Calculated properties

formula	symmetry	system	functional	remark	result	observed
Ba$_{2}$O$_{6}$PbZr	P4/mmm	-	PBEsol	doubtful	hole mass (harmonic mean over directions) 0.838 m_e	-
HfTiN2	P4/mmm	+2% biaxial strain in the (001) plane	PET-OMAD-S (machine-learned potential)	without LO-TO splitting	highest zone-center phonon frequency 587 cm⁻¹	-
Ni2InSb	P21	-	LDA	-	volume 16 Å³ per atom	-
HfO$_{8}$TiZr$_{2}$	I-42m	-3% uniaxial deformation along [100]	r²SCAN	-	hole mass (harmonic mean over directions) 1.668 m_e; energy relative to the unstrained cell 11.27 meV/atom; uniaxial stress, positive in tension -10.64 GPa	-
BaPb$_{3}$	Pm-3m	-	r²SCAN	doubtful	density of states within about 0.2 eV of the Fermi level 0.363 states/eV per atom; mean Fermi velocity 4.526 10⁵ m/s	-
Pb2SSe	P21/m	-1.2% uniaxial strain along [001]	PBE	-	mean electron effective mass 0.14 electron masses	-
AsPSiZn	R3m	(0001)-plane biaxial strain: -3%, cell clamped out of plane	PBEsol	-	density of states at the Fermi level 0.320 states/eV per atom; mean Fermi velocity 4.908 10⁵ m/s	-
SeTaTe	-	freestanding sheet, same cell size and shape as MoTeSe	PBEsol	without LO-TO splitting	highest zone-center phonon frequency 258 cm⁻¹	-
AlGa$_{2}$In$_{2}$N$_{5}$	C222$_{1}$	-0.5% uniaxial deformation along [010]	HSE06@PBE	-	theoretical smallest direct gap 1.664 eV	-
AlP$_{2}$Sb	P-4m2	-	RPBE	-	density of states within about 0.2 eV of the Fermi level 0.301 states/eV per atom; mean Fermi velocity 4.823 10⁵ m/s	-
Fe6PdPt	P4/mmm	-	EAM (force field)	-	shear modulus (Hill average) 42.80 GPa; Young's modulus (Hill average) 117.1 GPa; elastic constant C11 169.1 GPa; elastic constant C12 136.9 GPa; elastic constant C13 138.4 GPa; elastic constant C33 167.6 GPa	-
CoRh$_{7}$Ru$_{6}$	P3m1	-	MACE-MPA-0 (machine-learned potential)	-	elastic constant C44 130.1 GPa	-
fcc In	-	-	PBE	-	density of states within about 0.2 eV of the Fermi level 0.482 states/eV per atom; shear modulus (Hill average) 2.72 GPa; Young's modulus (Hill average) 7.97 GPa; elastic constant C11 36.90 GPa; elastic constant C12 36.56 GPa; elastic constant C44 8.27 GPa	In (A6, I4/mmm): shear modulus 3.68 GPa; In (I4/mmm): Young's modulus 10.8 GPa (annealed)
orthorhombic ReMo₃S₈	No. 25	(010) in-plane biaxial strain of -0.8%	rev-vdW-DF2	-	volume 18 Å³ per atom	-
Co$_{2}$W	Fd-3m	-	WC	-	theoretical band gap 0.0 eV	-
CdCoBr4	-	sheet, -1% biaxial strain in its plane	PBE	-	ionization potential 6.2 eV	-